Calculated properties

ordered Zr₀.₅Hf₀.₅Se₂ [I4̄m2] was studied in DFT-HSE06 (remark: doubtful: the step to a band edge, which was taken from another method's bands, may not hold here), where its calculated E_g^dir equals 0.646 eV.